DFT results

compound; space group; system; theory; result; experiment
Hg2ZnSeTe2; P3m1; pressurized to 2 GPa; MACE-MPA-0 (machine-learned potential); volume per atom 31 Å³ per atom; -
BaCdH4F8; F222; -; PBEsol; calculated energy gap 5.7 eV; -
L12 AlCo3; -; under biaxial strain of +3% in the (001) plane, other dimensions fixed; PBEsol+SOC; "electronic DOS in a window of about ±0.2 eV centered on the Fermi energy 1.634 states/eV per atom; largest on-site spin moment 1.398 Bohr magnetons; magnitude of the largest atomic orbital magnetic moment 0.116 Bohr magnetons"; -
ordered NbCoSi0.5Ge0.5; P-4m2; -; r2SCAN; electron effective mass 0.25 m_e; -
Sc4SbS3; Pmm2; -; LDA; calculated energy gap 0.0 eV; -
bcc Y; -; pressurized to 2 GPa; r2SCAN; "elastic tensor component C44 19.51 GPa; Poisson's ratio (Voigt–Reuss–Hill average) 0.423"; Y (P63/mmc) at ambient pressure: Poisson's ratio 0.265 (derived from other measured elastic data)
ordered Mg0.25Hg0.75S0.625Se0.375; P3m1; (11-20) in-plane biaxial strain of -1.2%; HSE06; calculated E_g (direct) 0.386 eV; -
Ta2MoOs; Fm-3m; (111) in-plane biaxial strain of +1.5%; BEEF-vdW; "electronic DOS in a window of about ±0.2 eV centered on the Fermi energy 0.267 states/eV per atom; ⟨v_F⟩ 4.745 10⁵ m/s; strain energy E_s 9.780 meV atom⁻¹; mean in-plane stress (negative in compression) 6.355 GPa"; -